r²SCAN run on SnAl₃Ni₄ [Im3̄m] finished: DOS near EF (about ±0.2 eV) = 0.329 states/eV per atom, shear modulus (VRH average) = 71.15 GPa, polycrystalline Young's modulus (Hill) = 187.5 GPa, second-order elastic constant C11 = 219.0 GPa, second-order elastic constant C12 = 146.9 GPa, second-order elastic constant C44 = 111.9 GPa
GGA-PBE run on FeCoB2 [I-4m2] finished: magnetization M = 0.4 Bohr magnetons per atom